First-principles data

When the (0001) surface plane of Ni₁₂Ge₄BTe₇ (R3m) (slab: large) is calculated with RPBE, the DFT-RPBE adsorption energy E_ads of Cl is -0.94 eV, the *OH adsorption energy ΔE from RPBE is -1.30 eV and the Cl adsorption energy minus OH adsorption energy (RPBE) is 0.36 eV.

When La₂Ni₂Al (Immm) is calculated with DFT (r2SCAN), the bulk modulus K is 73 GPa.

We ran DFT (r2SCAN) on the (011) surface plane of MoO₃ (Cmcm) and found that its surface energy γ is 0.26 J m⁻².

We ran hybrid DFT (HSE06) on Mg6Ir2O9 (P-31m) and found that its theoretical smallest valence-to-conduction band separation at the same k-point is 3.79 eV and its theoretical Eg (with SOC) is 3.57 eV.

We ran DFT (r2SCAN) on Hf₁₉C₁₂Te₅ (P6̄2m) (remark: with most of the surface rearranged) and found that its average surface energy γ_avg of the Wulff particle is 0.40 J m⁻², its percentage area of the main crystallographic form in the equilibrium habit is 85 %, its particle flatness (Wulff model) is 10.17, its equilibrium crystal shape (ECS) elongation is 1 and its Wadell sphericity of the Wulff polyhedron is 0.43.

We ran DFT (r2SCAN) on CuVS3 (Pmn21) and found that its magnetic moment is 0.00 Bohr magnetons per atom.

When ErB3C3 (P-62m) is calculated with r2SCANh, the formation energy per atom is -0.38 eV atom⁻¹.

When the (041) surface plane of HoErWB₆ (Pbam) is calculated with r2SCAN+rVV10, the work function is 3.79 eV.

We ran DFT (r2SCAN) on Mo₅InB₅ (Cmmm) and found that its cell volume per atom is 11.6 Å³/atom.

We ran evGW0 from r2SCAN on Mg₄RuBr₄Cl₆ (C2/m) and found that its lowest direct quasiparticle bandgap at the evGW₀ level is 3.83 eV.

We ran DFT (r2SCAN) on Pt₂PbTe (P6̄m2) and found that its cell volume per atom is 22.1 Å³/atom.

We ran DFT (r2SCAN) on NiAu₂In₆ (P3̄m1) and found that its density ρ is 9.52 g/cc, its ΔE vs. competing phases is -2 meV per atom, its cohesion energy is 3.14 eV atom⁻¹ and its D(EF) is 0.32 per eV per atom.

When Cu₂Au₂O₃ (I4₁/amd) is calculated with DFT (r2SCAN), the largest atom-resolved magnetic moment is 0.59 μB, the μ0M is 0.00 T and the magnetic energy difference ΔE = E_other − EFM (lowest-energy other order) is -36 meV per magnetic atom.

When Ti₇MoN₈ (Fm3̄m) is calculated with DFT (r2SCAN), the shear modulus G is 192 GPa and the Young's modulus of elasticity is 475 GPa.

We ran DFT (r2SCAN) on Sc₃Hf₂Ga₃ (P6₃/mcm) (no spin) and found that its formation energy per atom is -0.54 eV atom⁻¹.

When CH₂BPS (P3m1) is calculated with r2SCAN+rVV10, the theoretical smallest valence-to-conduction band separation at the same k-point is 3.77 eV.

When the (010) surface of Sc2Rh3Ga9 (C2/c) is calculated with DFT (r2SCAN), the surface energy γ is 1.39 J m⁻².

We ran hybrid DFT (HSE06) on Cu₃Mg₂SbO₆ (C2/m) and found that its theoretical smallest valence-to-conduction band separation at the same k-point is 2.51 eV, its theoretical Eg (with SOC) is 2.49 eV, its density ρ is 5.30 g/cc and its ΔE vs. competing phases is -46 meV per atom.

When Zn₂ScTe₄ (P3̄m1) is calculated with r2SCAN+rVV10, the cell volume per atom is 29.4 Å³/atom.

We ran DFT (r2SCAN) on V₃Mo₂Re₄N₈ (Pmn2₁) and found that its formation energy per atom is -0.62 eV atom⁻¹.

When the (131) surface plane of TiTa₃Si₂ (F222) is calculated with DFT (r2SCAN), the surface energy γ is 2.68 J m⁻².

When AcFe₉Si₄ (I4/mcm) (transition: Curie) is calculated with r2SCAN linear response, the θCW (linear response) is 1487 K.

When AgMg₂ZnGaTe₅ (C222₁) is calculated with r2SCAN+rVV10, the cell volume per atom is 31.0 Å³/atom.

We ran hybrid DFT (HSE06) on SrAl2S4 (Fddd) and found that its theoretical energy band gap is 4.81 eV.

When interstitial Cl in ScAl3N4 (Amm2) is calculated with r2SCAN, against HSE06's band edges, the donor level below the CBM is 1.44 eV, the deepest defect level measured from the nearest band edge is 1.44 eV and the energy of the defect's acceptor level (E_VBM = 0) is 2.69 eV.

We ran DFT (r2SCAN) on CsNO₂ (P3₁21) and found that its magnetic moment is 0.00 Bohr magnetons per atom.

When the (10-11) surface of TaNbC2 (P63/mmc) is calculated with DFT (r2SCAN), the surface energy γ is 2.67 J m⁻².

When NaBiTiO₄ (Pca2₁) is calculated with r2SCAN+rVV10, the density ρ is 6.22 g/cc, the ΔE vs. competing phases is 23 meV per atom and the cohesion energy is 5.21 eV atom⁻¹.

When Zr₂N₂Po (Pnma) is calculated with r2SCAN+rVV10, the shear modulus G is 34 GPa and the Young's modulus of elasticity is 91 GPa.

When the (201) surface plane of Y₂Bi₂O (C2/m) is calculated with r2SCAN+rVV10, the work function is 4.15 eV.

When Ba₄O(O₂)₃ (P4mm) is calculated with PBE0, the magnetic moment is 0.00 Bohr magnetons per atom.

We ran G0W0 with spin-orbit coupling on K₇LiPb₈O₁₂ (R3) and found that its theoretical energy band gap is 2.80 eV.